Pt2Mo-type Ni2V, -2.4% biaxial strain in (001), no Poisson relaxation by PET-OMAD-S (machine-learned potential) => strain energy per atom 22.18 meV per atom, average in-plane normal stress (+ tensile, − compressive) -14.10 GPa
epsilon1-tricopper germanide (Pmmn), biaxial ε∥ = +3%, (010) plane by HSE (remark: doubtful) => strain energy per atom 14.55 meV per atom
InZnTiHf (P4mm), biaxial ε∥ = +2.4%, (001) plane by PET-OMAD-S (machine-learned potential) => strain energy per atom 6.250 meV per atom, average in-plane normal stress (+ tensile, − compressive) 2.107 GPa
AgSeO3 (P2_1/m), biaxial ε∥ = +1.5%, (001) plane by GGA-PBEsol => strain energy per atom 2.156 meV per atom, average in-plane normal stress (+ tensile, − compressive) 1.860 GPa
half-Heusler RuTaSb, uniaxial [001] strain of +3.6%, laterally clamped by r²SCAN => strain energy per atom 21.18 meV per atom, uniaxial stress σ (positive in tension) 9.465 GPa
Sn8AuAg (C222), biaxial ε∥ = -2%, (100) plane by GGA-PBEsol (remark: doubtful) => strain energy per atom 5.298 meV per atom
dilead trioxide (P2_1/c), +2% axial strain in the [100] direction by r2SCAN+rVV10 => strain energy per atom 2.214 meV per atom, uniaxial stress σ (positive in tension) 2.299 GPa
Ag3Tl2BiO6 (C2/m), +1.6% biaxial strain in the (100) plane by GGA-PBEsol => strain energy per atom 2.717 meV per atom, average in-plane normal stress (+ tensile, − compressive) 1.647 GPa
SnSi3 (P-3m1), +1.5% axial strain in the [0001] direction by MS0 => strain energy per atom 2.893 meV per atom, uniaxial stress σ (positive in tension) 2.597 GPa
ilmenite-type magnesium titanium trioxide, biaxial ε∥ = +3%, (11-20) plane by PET-OMat-S+D3(BJ) (machine-learned potential) => strain energy per atom 16.02 meV per atom, average in-plane normal stress (+ tensile, − compressive) 7.964 GPa
Tl2RbKO2 (Cm), -2.4% biaxial strain in (010), no Poisson relaxation by PBEsol+D3 => strain energy per atom 5.203 meV per atom, average in-plane normal stress (+ tensile, − compressive) -1.567 GPa
PdNi2Al (P4/mmm), -1% uniaxial strain along [001] by EAM (force field) => strain energy per atom 0.178 meV per atom, uniaxial stress σ (positive in tension) -0.412 GPa